Simulation summary

| Compound | Symmetry | Functional | Volume per atom [Å³ per atom] |
|---|---|---|---|
| GaCd | Pnma, no. 62 | PET-OMAD-S (machine-learned potential) | 20.4 |